## Ag2ZnGeTe4 in I-4, temperature: 300, bands: hse06, doping: 19
Boltzmann transport at a constant relaxation time (r2SCAN's bands fitted to HSE06's, with spin-orbit coupling) results
S (p = 10¹⁹ cm⁻³, T = 300 K, constant τ): 193 μV K⁻¹
conductivity effective mass m*c for 10¹⁹ cm⁻³ p-type doping at 300 K: 0.37 m_0
p-type complexity factor Nv*K* at 300 K and p = 10¹⁹ cm⁻³: 1.2
p-type power factor maximised over carrier concentration at 300 K for a 10 fs scattering time: 4.5 μW/(cm K²)
maximum p-type power factor along the best axis at 300 K (τ = 10 fs): 5.1 μW/(cm K²)
p-type power factor anisotropy at 300 K (best-axis peak over worst-axis value at the same doping): 1.3

## ordered In0.5Al0.5Sb in I-42d, temperature: 300, bands: hse06, doping: 19
Boltzmann transport at a constant relaxation time (r2SCAN's bands fitted to HSE06's, with spin-orbit coupling) results
S (p = 10¹⁹ cm⁻³, T = 300 K, constant τ): 227 μV K⁻¹
conductivity effective mass m*c for 10¹⁹ cm⁻³ p-type doping at 300 K: 0.36 m_0
p-type complexity factor Nv*K* at 300 K and p = 10¹⁹ cm⁻³: 1.9
p-type power factor maximised over carrier concentration at 300 K for a 10 fs scattering time: 5.0 μW/(cm K²)
maximum p-type power factor along the best axis at 300 K (τ = 10 fs): 5.0 μW/(cm K²)
p-type power factor anisotropy at 300 K (best-axis peak over worst-axis value at the same doping): 1.0

## silver mercury aluminum telluride AgHg2AlTe4 in Pc, temperature: 300, bands: hse06, doping: 19
Boltzmann transport at a constant relaxation time (r2SCAN's bands fitted to HSE06's, with spin-orbit coupling) results
S (p = 10¹⁹ cm⁻³, T = 300 K, constant τ): 210 μV K⁻¹
conductivity effective mass m*c for 10¹⁹ cm⁻³ p-type doping at 300 K: 0.50 m_0
p-type complexity factor Nv*K* at 300 K and p = 10¹⁹ cm⁻³: 1.0
p-type power factor maximised over carrier concentration at 300 K for a 10 fs scattering time: 4.0 μW/(cm K²)
maximum p-type power factor along the best axis at 300 K (τ = 10 fs): 5.0 μW/(cm K²)
p-type power factor anisotropy at 300 K (best-axis peak over worst-axis value at the same doping): 1.4